DFT results

Compound  Symmetry  observed  Method  Energy of formation [eV per atom]
ScF3  Pm-3m  formation enthalpy -1629.2 kJ/mol (298 K)  r²SCAN+D4  -4.3
α-molybdenum disilicide  -  formation enthalpy -0.455 eV/atom (298 K)  BLYP  -0.1